First-principles data

When a surface Ga atom (bonded to 4 O, and to O of the adsorbate; 2.4 Å below the adsorbate-free surface's top heavy atom) beside reacted hexafluoroacetylacetone (enol) (split into C5HF6O2 (on Ga) and H (on O)) on amorphous InGaZnO4 with 6.9 OH per nm² (coverage 0.86 per nm²) is calculated with HSE06 ΔSCF on r2SCAN+rVV10 geometries (remark: its lab check passed, but had no case like this; one small patch, and a learned potential made the glass; the surface is metastable, as it has a lower form; other products may be lower), the gallium 2p3/2 core-electron binding energy shift (ΔCEBE) from the same level in the substrate is 0.68 eV.